r2SCAN predicts that a manganese substitutional on vanadium (Mn_V) in orthorhombic TiVGe4 [F222] (1-in-6 replacement) (remark: doubtful) has a density of states within about 0.4 eV of the Fermi energy of 0.401 states/eV per atom, a spin polarization near EF of 4.34 %, a net μ_spin per cell of 3.841 Bohr magnetons and a maximum local spin moment of 3.367 Bohr magnetons.
PBE gives a (11-20) slab of trigonal MgCdZn2O4 [P3m1] (thickness t = 8.4 Å) a calculated min. direct gap of 1.143 eV.